DFT results

When Mn at the Σ5 (001) twist grain boundary in fcc Ir (1.35 solute atoms per nm²) is calculated with DFT-PBEsol (remark: the same calculation in r2SCAN missed its lab check; the functionals disagree on the sign), the segregation energy at the most favorable segregation site, referenced to the lowest-energy bulk Ir site (negative means segregation is favorable) is 0.06 eV. We ran DFT (r2SCAN) on in-plane Th diffusion along the coincidence interface between Ir(111) and Si-terminated 3C-SiC(111) (periodic interface cell with 4:3 surface cells, 30° between the lattices, SiC strain 1.9% × 1.9%) (remark: this method missed its lab check; an idealized interface) and found that its ΔE for moving the solute from its most stable bulk Ir site to the segregation site (negative = downhill) is -1.76 eV.